[ωB97M-V//ωB97X-D3(BJ)] gas-phase protolysis Ir(EtCp)(chd) + HCOOH → Ir(HCOO)(chd) + EtCpH, EtCpH: 1-ethylcyclopentadiene, chd: 1,3-cyclohexadiene (remark: this method missed its lab check on activation energies): Δ‡H at 298 K (singlet PES, referenced to separated reactants) = 144.8 kJ mol⁻¹
[r2SCAN-D4//ωB97X-D3(BJ)] gas-phase formation of GaH(CH3)2 and CH3SiH2SiH3 from Ga(CH3)3 and Si2H6 via ligand exchange (remark: not checked against measurements): Δ‡H at 298 K (singlet PES, referenced to separated reactants) = 96.2 kJ mol⁻¹
[ωB97M(2)//PBE0-D3(BJ)] gas-phase reaction InH2Cl → InH + HCl (remark: not checked against measurements): single-step barrier height in enthalpy at 298 K = 193.9 kJ mol⁻¹
[ωB97M-V//ωB97X-D3(BJ)] the gas-phase oxygen transfer Pt(CH3)2 + N2O → PtO(CH3)2 + N2 (remark: this method missed its lab check on activation energies): Δ‡H at 298 K (singlet PES, referenced to separated reactants) = 106.0 kJ mol⁻¹
[r2SCAN-D4//ωB97X-D3(BJ)] the gas-phase protolysis WO2Cl2 + HI → WO2ClI + HCl (remark: the same calculation in ωB97M-V missed its lab check on activation energies): Δ‡H at 298 K (singlet PES, referenced to separated reactants) = 46.8 kJ mol⁻¹
[PW6B95-D3(BJ)//ωB97X-D3(BJ)] gas-phase reaction MoO2Br2 + SiH(OSiH3)3 → MoH(O)2Br + SiBr(OSiH3)3, second reactant: a molecular model of a hydride; surface modeled: silica (remark: not checked against measurements): Δ‡H at 298 K (singlet PES, referenced to separated reactants) = 88.8 kJ mol⁻¹
[PBE0-D3(BJ)] gas-phase reaction HN(CH3)2 → CH3NCH2 + H2 (remark: the same calculation in ωB97M-V missed its lab check on main-group barriers): activation enthalpy of an individual reaction step at 298 K = 411.4 kJ mol⁻¹, activation entropy of an individual reaction step at 298 K and 1 bar = 4 J/(mol K)
[r2SCAN-D4//PBE0-D3(BJ)] gas-phase reaction HfCl3(NEtMe) → HfCl3(NHMe) + C2H4 (remark: not checked against measurements): single-step barrier height in enthalpy at 298 K = 307.4 kJ mol⁻¹
[r2SCAN-D4//PBE0-D3(BJ)] the gas-phase reaction SbBr3 + HF → SbFBr2 + HBr (remark: not checked against measurements; the barrier from the reactants' complex may be much higher): enthalpy of activation at 298 K (one step, relative to separated reactants) = 41.1 kJ mol⁻¹
[CCSD(T)//PBE0-D3(BJ)] gas-phase reaction AlMe2(StBu) → AlMe2(SH) + Me2C=CH2 (remark: not checked against measurements): single-step barrier height in enthalpy at 298 K = 240.5 kJ mol⁻¹
[r2SCAN-D4//PBE0-D3(BJ)] gas-phase reaction SiH2Cl2 + NH3 → SiHCl2(NH2) + H2 (remark: not checked against measurements; the barrier from the reactants' complex may be much higher): enthalpy of activation at 298 K (one step, relative to separated reactants) = 127.3 kJ mol⁻¹
[CCSD(T)//ωB97X-D3(BJ)] reaction of Al(CH3)3 with HCl to form Al(CH3)2Cl and CH4 in the gas phase (remark: the same calculation in ωB97M-V missed its lab check on activation energies): Δ‡H at 298 K (singlet PES, referenced to separated reactants) = 1.5 kJ mol⁻¹